Simulation summary

| formula | symmetry | functional | result |
|---|---|---|---|
| sodium closo-dodecaborate (Na2B12H12) | P21/c | r2SCAN | electron occupation of the 2p subshell per boron atom 2.5; barycentre of the filled part of the B 2p band referenced to the valence band edge E_v -2.24 eV; electron occupation of the 1s subshell per hydrogen atom 1.0; barycentre of the filled part of the H 1s band referenced to the valence band edge E_v -2.42 eV |
| K2BaCdP2 | Pmc21 | r²SCAN+rVV10 | calculated min. direct gap 0.77 eV |
| Na4OI2 | I4/mmm | r²SCAN shifted to the HSE06 gap | index of refraction at 589 nm for light polarized perpendicular to the c-axis 1.84; index of refraction along c at a wavelength of 589 nm 1.85 |
| GaPd5P | P4/mmm | r2SCAN | nearest-neighbour bond length d(Pd–P) 2.41 Å; nearest-neighbour bond length d(Pd–Ga) 2.76 Å |